Simulation summary

According to r2SCAN, the rubidium thallium lanthanum oxide Rb₄TlLa₃O₈ [R-3m] has an energy offset between the first and second valence bands of 0.00 eV.
According to r2SCAN+rVV10, C4H8CuO6 [P-1] has a paramagnetic Curie–Weiss temperature of -99 K.
At the r2SCAN level, the lanthanum tin germanide La₅Sn₂Ge [Pbam] shows a formation energy per atom of -0.84 eV/atom.
At the r2SCAN level, intermetallic NiCu₇Zn₄ [P-1] shows an average Bader volume of Ni of 12.2 Å³, an average Bader volume of Cu of 12.0 Å³ and an average Bader volume of Zn of 11.9 Å³.
At the r2SCAN level, CsRbGeF₆ [P312] shows a formation energy per atom of -2.94 eV/atom.
According to r2SCAN, intermetallic Ti₅RhGa₆ [Immm] has an interband contribution to ε2 at 0.5 eV of 72, an interband contribution to ε2 at 0.75 eV of 48, an interband contribution to ε2 at 1 eV of 43, an interband contribution to ε2 at 1.25 eV of 28, an interband contribution to ε2 at 1.5 eV of 27 and an interband contribution to ε2 at 2 eV of 19.
At the r2SCAN+rVV10 level, intermetallic Sr₂LaPaBi₄ [P2/m] shows a mean net atomic charge of Sr from Bader analysis of 1.40 e, a mean net atomic charge of La from Bader analysis of 1.55 e, a mean net atomic charge of Pa from Bader analysis of 1.66 e and a mean net atomic charge of Bi from Bader analysis of -1.50 e.
At the r2SCAN level, intermetallic ScMgAu₂Zn₂ [P-3m1] shows a formation energy per atom of -0.55 eV/atom.
At the r2SCAN level, intermetallic Mg₁₃Ga₃ [Amm2] shows a mean net atomic charge of Mg from Bader analysis of 0.70 e and a mean net atomic charge of Ga from Bader analysis of -3.02 e.
According to r2SCAN+rVV10, the cesium iron sulfide Cs₃FeS₃ [Cmce] has a number of 5p electrons per cesium atom in filled states of 6.0, a DOS-weighted average of E − E_VBM over occupied Cs 5p states of -8.37 eV, a number of 3d electrons per iron atom in filled states of 6.2, a DOS-weighted average of E − E_VBM over occupied Fe 3d states of -3.53 eV, a number of 3p electrons per sulfur atom in filled states of 5.1 and a DOS-weighted average of E − E_VBM over occupied S 3p states of -1.57 eV.
According to r2SCAN, the strontium magnesium gold germanide SrMgAu₂Ge [Imm2] has a closest Au–Ge contact distance of 2.57 Å, a closest Mg–Au contact distance of 2.74 Å and a closest Sr–Au contact distance of 3.29 Å.
At the r2SCAN level, Mn2Cu [P-1] shows a calculated bandgap energy of 0.00 eV.